Simulation summary

We ran transition-state theory on ωB97M-V//r²SCAN+rVV10 on HfI4 adsorbed on a full inhibitor layer of aniline (bound by aniline + OH* → C6H6N* + H2O; 4.2 per nm²) on a-HfO₂ with a surface OH coverage of 6.7 per nm² (1.19 nm² cell) (remark: not checked against measurements; one patch of a glass that a learned potential made; with estimated vibrations) and found that its log10 of the rate constant for non-dissociative desorption in s⁻¹ at 150 °C is 10.5, its log10 of the rate constant for non-dissociative desorption in s⁻¹ at 250 °C is 12.0 and its log10 of the rate constant for non-dissociative desorption in s⁻¹ at 350 °C is 12.9.